Calculated properties

Q: What does HSE give for an interstitial H atom (H_i) in Ta28.57O71.43 glass (at.%) (⟨…⟩ over sites) (remark: this method missed its lab check; a learned potential made the glass; only 6 of 12 sites gave a value)?
A: The vertical (Franck–Condon) 0 → +1 transition level above the VBM is 3.15 eV and the vertical defect level below E_c, charge state 0 to +1 is 1.77 eV.

Task: estimate the HSE result for a Ni-for-La substitution (Ni_La) in La40O60 glass (at.%) (⟨…⟩ over sites) (remark: this method missed its lab check; a learned potential made the glass).
Answer: vertical (Franck–Condon) -2 → -1 transition level above the VBM 2.07 eV and vertical defect level below E_c, charge state -2 to -1 2.68 eV